Simulation summary

Task: estimate the DFT (PBE) result for ScInN2 in R-3m (biaxial ε_∥ = +3.6%, (0001) plane).
Answer: theoretical minimum direct band gap 1.981 eV

Q: What does HSE06 hybrid DFT give for SnSi3O8 in R3m?
A: The theoretical minimum direct band gap is 5.056 eV.

Task: estimate the HSE06 hybrid DFT result for YNbO2Se2 in P-4m2.
Answer: theoretical minimum direct band gap 0.488 eV

Q: What does DFT-LDA give for Y2ScInN4 in I-4m2?
A: The theoretical minimum direct band gap is 0.740 eV.